Simulation summary

## PbMg(TeO$_3$)$_2$ (space group R$\bar{3}$, #148)
AFQMC on cohesion (against r2SCAN) results
AFQMC correction to E$_{coh}$: 0.00 eV atom⁻¹

## Ge$_2$MoO$_6$ (space group P4$_2$/mnm, #136)
r2SCAN+U results
theoretical density: 6.19 g/cm^3

## NaMg$_4$N$_3$ (space group R$\bar{3}$m, #166)
r2SCANh results
magnetization M: 0.00 μB per atom

## Au$_4$I$_3$Br (space group Cm, #8)
r2SCAN+rVV10 results
theoretical density: 7.94 g/cm^3
cohesive energy: 2.62 eV atom⁻¹

## CsFeO$_2$ (space group P2$_1$2$_1$2$_1$, #19), transition: Néel
r2SCAN fit to orders, mean field results
Néel temperature in the mean-field approximation from a fit to the energies of magnetic configurations: 1966 K

## V6Ni16Si7 (space group Fm-3m)
DFT-r2SCAN results
remark: the magnetic order is undecided
magnetization M: 0.12 μB per atom

## NaLiTa2O6 (space group Immm), temperature: 800
PET-MAD results
mean linear thermal expansion coefficient from 300 to 800 K by molecular dynamics with a universal interatomic potential: 8.7 ppm/°C

## Li$_2$Ba$_2$Pt$_{13}$Ga$_2$ (space group C2/m, #12), spin-unpolarized
DFT-r2SCAN results
formation energy: -0.59 eV atom⁻¹

## Cs2HgCdF6 (space group Fm-3m)
DFT-r2SCAN results
V/N: 18.6 A^3/atom

## LiBaSF (space group Cmcm, #63)
DFT-HSE06 results
calculated E$_g$ (direct): 3.53 eV
theoretical density: 4.17 g/cm^3
energy above the convex hull of competing phases: 77 meV per atom

## PtTl$_2$ (space group I4/mcm, #140)
DFT-r2SCAN results
theoretical density: 14.80 g/cm^3
energy above the convex hull of competing phases: 20 meV per atom
cohesive energy: 3.39 eV atom⁻¹
density of states at the Fermi energy: 0.36 per eV per atom

## KIn$_3$S$_4$ (space group I422, #97)
r2SCAN+rVV10 results
theoretical density: 4.29 g/cm^3
energy above the convex hull of competing phases: 76 meV per atom
cohesive energy: 3.50 eV atom⁻¹